Calculations on a 6-layer WSe₂ film with stacking AbA BcB CaC BcB CaC AbA, lettered from the bottom (stacking written from the bottom layer up, anion sites capitalized) with HSE06 on r2SCAN+rVV10 geometries (remark: not checked against measurements) yield a mean electrostatic potential at layer 2's atoms minus layer 1's (from the bottom) of -37.3 mV, a mean electrostatic potential at layer 3's atoms minus layer 2's (from the bottom) of -44.9 mV, a mean electrostatic potential at layer 4's atoms minus layer 3's (from the bottom) of 44.3 mV, a mean electrostatic potential at layer 5's atoms minus layer 4's (from the bottom) of -45.6 mV and a mean electrostatic potential at layer 6's atoms minus layer 5's (from the bottom) of -52.5 mV. Calculations on a 6-layer stack of BN in Ab Ca Ab Bc Ab Bc stacking (sites lettered from the bottom, anions in capitals) with HSE06 on r2SCAN+rVV10 geometries (remark: not checked against measurements) yield a mean electrostatic potential at layer 2's atoms minus layer 1's (from the bottom) of -87.2 mV, a mean electrostatic potential at layer 3's atoms minus layer 2's (from the bottom) of 116.1 mV, a mean electrostatic potential at layer 4's atoms minus layer 3's (from the bottom) of 115.1 mV, a mean electrostatic potential at layer 5's atoms minus layer 4's (from the bottom) of -112.8 mV and a mean electrostatic potential at layer 6's atoms minus layer 5's (from the bottom) of 87.9 mV.